Computed values

Within r2SCAN+rVV10, monoclinic C₄H₁₁NO₂ [P2₁/c, No. 14] is found to have a nearest neighbours (H–O) of 0.99 Å, a nearest neighbours (H–N) of 1.02 Å, a nearest neighbours (C–H) of 1.09 Å and a nearest neighbours (C–N) of 1.47 Å.

rhombohedral CuPt₄S₈ [R3̄m, No. 166] was studied in r2SCAN, where its density equals 7.37 g/cm³.

Within r2SCAN, Sr3WN4 [C2/c] is found to have a formation energy of -1.18 eV/atom.

Within r2SCAN, trigonal PaVSiO₆ [P312, No. 149] is found to have a distance to the next valence band of its spin of 0.00 eV.

monoclinic Cs₂PaNpSe₄ [P2/m, No. 10] was studied in r2SCAN+rVV10, where its states at the Fermi level per eV per atom of its element (Pa 6d) equals 0.40, its states at the Fermi level per eV per atom of its element (Pa 5f) equals 1.29, its states at the Fermi level per eV per atom of its element (Np 6d) equals 0.42, its states at the Fermi level per eV per atom of its element (Np 5f) equals 0.21 and its states at the Fermi level per eV per atom of its element (Se 4p) equals 0.037.

triclinic K₃Ge(OH)S₃·H₂O [P1̄, No. 2] was studied in r2SCAN, where its electron effective mass equals 0.48 m_e.

Within r2SCAN, hexagonal Co₆Sn₅B₂ [P6̄2m, No. 189] is found to have a states at Fermi level with spin-orbit coupling of 0.31 per eV per atom.

Within r2SCAN+rVV10, hexagonal La₆RhBi₂ [P6̄2m, No. 189] is found to have a states at the Fermi level of 0.83 per eV per atom.

Within r2SCAN, tetragonal MgAu₅Ga [P4/mmm, No. 123] is found to have a permittivity at 633 nm (ε1) of -20 and a permittivity at 633 nm (ε2) of 11.

Within r2SCAN+U, LiNi(CO3)(SO4) [P21] is found to have a distance to the next valence band of its spin of 0.03 eV.

Within HSE06, monoclinic Li₂TlBi₃S₆ [C2/m, No. 12] is found to have a calculated least direct gap of 0.85 eV, a calculated band gap with spin-orbit coupling of 0.35 eV and a calculated least direct gap with spin-orbit coupling of 0.35 eV.

Within r2SCAN, Gd3InO6 [Cmc21] is found to have a hole mass (along a) of 1.7 m_e, a hole mass (along c) of 3.2 m_e and a hole mass (along b) of 6.8 m_e.

monoclinic CuNiCr₂O₈ [C2/m, No. 12] was studied in r2SCAN+U, where its quadrupole coupling size (Ni) equals 1.80 MHz, its highest NQR line (Ni) equals 0.987 MHz, its field gradient Vzz (Cr) equals 2.15 ×10²¹ V/m², its field gradient's asymmetry (Cr) equals 0.67, its quadrupole coupling size (Cr) equals 7.80 MHz and its highest NQR line (Cr) equals 4.18 MHz.

Within r2SCAN+rVV10, monoclinic Nb₄OTe₉I₄ [C2/c, No. 15] is found to have an energy above hull of 11 meV/atom, a cohesive energy of 3.90 eV/atom, a density of 5.78 g/cm³ and a formation energy with spin-orbit coupling of -0.655 eV/atom.

Within r2SCAN+rVV10, trigonal ZnNpBr₆ [P3̄1m, No. 162] is found to have a sizes of spin moments (with spin-orbit coupling, Np) of 2.82 μB.

Within r2SCAN, monoclinic Ba₃RuO₆ [P2₁/c, No. 14] is found to have an electron density of states mass of 7.4 m_e, an effective density of conduction states at 300 K of 5e+20 per cm³, a distance to the next conduction band of its spin of 0.00 eV, a hole mass of 8.5 m_e, a hole density of states mass of 11 m_e and an effective density of valence states at 300 K of 9.1e+20 per cm³.